DFT results

Calculations on an N vacancy plus O close to the interface between Si₃N₄ and a polar face of GaN (depth 1.5 Å in a-Si₃N₄ from interface 1 with the Ga face (0001) of GaN) with HISS (remark: one site in one model; the defect moves or rebonds away from this site; not checked against measurements) yield an Eb(O) at constant q = +1 (vs. free O atom, Eb > 0 means bound) of 7.94 eV, an Eb(O) at constant q = 0 (vs. free O atom, Eb > 0 means bound) of 7.42 eV, an Eb(O) at constant q = -1 (vs. free O atom, Eb > 0 means bound) of 7.15 eV, an energy released on binding a free O atom when EF lies at the top of the GaN valence band of 7.94 eV, an energy cost of removing the bound O as a free atom with EF at mid-gap of GaN of 7.94 eV and an O binding energy Eb (free-atom reference, positive if bound, EF at the GaN CBM) of 7.15 eV.